Computed values

Within DFT (r2SCAN), Th2FeSe5 [C2/c, no. 15] is found to have an electron effective mass along [010] of 5.0 m0, an effective mass of conduction electrons along a direction inclined 3° to the reciprocal lattice vector a* of 5.2 m0 and an effective mass of electrons at an angle of 3° to the crystallographic c axis of 8.1 m0.
Within DFT (r2SCAN), Eu2SiO7C [P-1, no. 2] is found to have an energy separation between the spin-up and spin-down valence band maxima of 0.20 eV and a CBM offset between the two spin channels of 3.92 eV.
CsYbSe2 [P63/mmc] was studied in r²SCAN+rVV10, where its electric field gradient (EFG) Vzz at cesium nuclei equals -15.7 ×10²¹ V/m², its η of the EFG at Cs equals 0.01, its Cs NQCC (absolute value) equals 1.30 MHz, its highest NQR transition frequency for Cs equals 0.279 MHz, its electric field gradient (EFG) Vzz at selenium nuclei equals 2.67 ×10²¹ V/m² and its η of the EFG at Se equals 0.08.
Within DFT (r2SCAN), Sc2AlB6 [Pbam] is found to have an absorption cross section per unit volume of a small sphere in water from 400 to 700 nm of 16 μm²/μm³ and an absorption cross section per unit volume of a small sphere in water from 700 to 1350 nm of 6.4 μm²/μm³.
Mn3CrGe [Cm, no. 8] was studied in DFT (r2SCAN), where its occupation n_4p per Ge atom equals 3.5 and its germanium 4p band centre (filled states only, Fermi level at zero) equals -4.01 eV.
Within r²SCAN+rVV10, RhSiTe3 [R-3, no. 148] is found to have an electric field gradient (EFG) Vzz at rhodium nuclei of 1.23 ×10²¹ V/m², a η of the EFG at Rh of 0.00, an electric field gradient (EFG) Vzz at silicon nuclei of -3.25 ×10²¹ V/m², a η of the EFG at Si of 0.00, an electric field gradient (EFG) Vzz at tellurium nuclei of 32.6 ×10²¹ V/m² and a η of the EFG at Te of 0.57.
Within hybrid DFT (HSE06), GaNi2SbO6 [R3, no. 146] is found to have a computed smallest direct gap of 3.18 eV and a computed Eg (with SOC) of 3.14 eV.
Within DFT (r2SCAN), Al2Au2AgY [P-3m1, no. 164] is found to have an occupation n_3p per Al atom of 2.5 and an aluminum 3p band centre (filled states only, Fermi level at zero) of -3.62 eV.
layered double perovskite SnCuLa2O6 was studied in DFT (r2SCAN), where its elastic modulus c46 equals -4.4 GPa.
In5CuSe4S4 [P-42m, no. 111] was studied in r²SCAN+rVV10, where its elastic modulus c11 equals 54.2 GPa, its elastic modulus c12 equals 35.5 GPa, its elastic modulus c13 equals 30.2 GPa, its elastic modulus c33 equals 51.5 GPa, its elastic modulus c44 equals 25.4 GPa and its elastic modulus c66 equals 32.7 GPa.
Y3Gd5O12 [I212121, no. 24] was studied in r²SCAN shifted to the HSE06 gap, where its refractive index extrapolated to infinite wavelength equals 1.93, its ion-clamped dielectric constant equals 3.73, its optical constant n at 589 nm equals 1.96, its long-wavelength birefringence equals 0.000, its optical birefringence at 589 nm equals 0.000 and its Abbe number equals 42.
VTe2 [P-6m2] was studied in hybrid DFT (HSE06), where its computed smallest direct gap equals 0.93 eV.